First-principles data

We ran hybrid DFT (HSE06) on a neutral vacancy on the Ti sublattice (V_Ti) (6-fold site) in Co6Ti7 (R-3m, No. 166) (supercell of 52 atoms) and found that its density of states within about 0.4 eV of the Fermi level is 0.711 states/eV per atom. We ran DFT-PBEsol on a neutral vacancy on the B sublattice (V_B) in B2FeMnSc (I-4m2, No. 119) (supercell of 25 atoms) and found that its density of states within about 0.4 eV of the Fermi level is 0.704 states/eV per atom, its spin polarisation near the Fermi level is 20.82 %, its net spin moment of the cell is 13.37 μB and its largest spin moment on one atom is 1.577 μB. We ran MS1 on ScRh6As4 (P-6m2) and found that its density of states within about 0.4 eV of the Fermi level is 0.516 states/eV per atom. We ran r2SCAN+D3(BJ)+SOC on MoS8TiV2 (Pmm2, No. 25) and found that its density of states within about 0.4 eV of the Fermi level is 0.374 states/eV per atom, its largest spin moment on one atom is 0.922 μB and its largest orbital moment on one atom, in size is 0.007 μB. When a neutral W-on-Br antisite (site 1 of 2) in Cs2WClBr5 (I4mm) (36-atom cell) is calculated with rev-vdW-DF2, the density of states within about 0.4 eV of the Fermi level is 0.724 states/eV per atom. When P substituting for S (P_S) (site 3 of 4) in NbS2Se2W (Cm, No. 8) (substituted fraction x = 1/8) is calculated with HSE06+D3(BJ) (remark: doubtful: the cell isn't fully relaxed), the density of states within about 0.4 eV of the Fermi level is 0.278 states/eV per atom. When Ga substituting for Ge (Ga_Ge) in C4GeSi4Sn (Cm, No. 8) (substituted fraction x = 1/5) is calculated with hybrid DFT (HSE06), the density of states within about 0.4 eV of the Fermi level is 0.076 states/eV per atom. We ran DFT (r2SCAN) on a neutral vacancy on the vanadium sublattice (v_V) (8-fold site) in Ge6Ta3V7 (P-62m, No. 189) (supercell of 32 atoms) and found that its density of states within about 0.4 eV of the Fermi level is 0.666 states/eV per atom. We ran DFT (r2SCAN) on Cd substituting for Ga (Cd_Ga) (site 2 of 3) in Ga6Mn (Cmcm, No. 63) (substituted fraction x = 1/24) and found that its density of states within about 0.4 eV of the Fermi level is 0.313 states/eV per atom. We ran hybrid DFT (HSE06) on As2Au4PdSn (Immm, No. 71) and found that its density of states within about 0.4 eV of the Fermi level is 0.342 states/eV per atom. We ran DFT (r2SCAN) on AlGaTi10 (C2/m, No. 12) and found that its density of states within about 0.4 eV of the Fermi level is 1.179 states/eV per atom and its energy of mixing from Ti5Al and Ti5Ga in the Cmmm structure is 0.914 meV/atom. When B substituting for C (B_C) in CTi2Tl MAX phase (substituted fraction x = 1/8) is calculated with DFT (r2SCAN), the density of states within about 0.4 eV of the Fermi level is 0.377 states/eV per atom. When Au2Nb (P6/mmm, No. 191) is calculated with DFT-PBEsol, the density of states within about 0.4 eV of the Fermi level is 0.371 states/eV per atom. We ran DFT (LDA) on Ag6Cu5Al (Amm2) and found that its density of states within about 0.4 eV of the Fermi level is 0.312 states/eV per atom. We ran DFT-PBEsol on a neutral vacancy on the Sc sublattice (V_Sc) (next to 4 Pt, 5 Sc and 3 Sn) in PtSc2Sn (P21/m, No. 11) (supercell of 32 atoms) and found that its density of states within about 0.4 eV of the Fermi level is 0.457 states/eV per atom. When La substituting for Sr in Ba3SrPt (R-3m) (1 in 7) is calculated with vdW-DF-C09, the density of states within about 0.4 eV of the Fermi level is 0.742 states/eV per atom. When Mo substituting for Nb (Mo_Nb) (site 3 of 7) in Al4C4Nb7Ti (P3m1, No. 156) (doped with 14.3% molybdenum) is calculated with DFT (r2SCAN), the density of states within about 0.4 eV of the Fermi level is 0.374 states/eV per atom. When Re substituting for Al (site 1 of 2) in D022 TaAl3 (I4/mmm) (1 in 27) is calculated with hybrid DFT (HSE06), the density of states within about 0.4 eV of the Fermi level is 0.255 states/eV per atom. We ran DFT (r2SCAN) on a neutral Cu-on-Ti antisite (Cu_Ti) in AgAlCuTi (P4mm, No. 99) (supercell of 32 atoms) and found that its density of states within about 0.4 eV of the Fermi level is 0.538 states/eV per atom. We ran r2SCAN+SOC on a neutral Sn-on-Ga antisite (Sn_Ga) (4-fold site) in Au4Ca2Ga3Sn (P-4m2, No. 115) (supercell of 30 atoms) and found that its density of states within about 0.4 eV of the Fermi level is 0.374 states/eV per atom. When AuGeY (Cmc21, No. 36) is calculated with DFT-PBEsol (remark: doubtful: the average over energy may be far from the value at the Fermi level itself, and can even change the other way), the density of states within about 0.4 eV of the Fermi level is 0.332 states/eV per atom. We ran mBEEF on TaVSi (P-62m) and found that its density of states within about 0.4 eV of the Fermi level is 0.381 states/eV per atom, its spin polarisation near the Fermi level is -21.87 % and its largest spin moment on one atom is 1.399 μB. When Rh2RuSc4Sn (R-3m, No. 166) is calculated with DFT (LDA), the density of states within about 0.4 eV of the Fermi level is 0.520 states/eV per atom. When a neutral vacancy on the Co sublattice (V_Co) in Co4RhTi (F-43m, No. 216) (supercell of 24 atoms) is calculated with DFT-PBEsol (remark: doubtful), the density of states within about 0.4 eV of the Fermi level is 1.231 states/eV per atom, the spin polarisation near the Fermi level is -52.29 %, the net spin moment of the cell is 22.41 μB and the largest spin moment on one atom is 1.576 μB.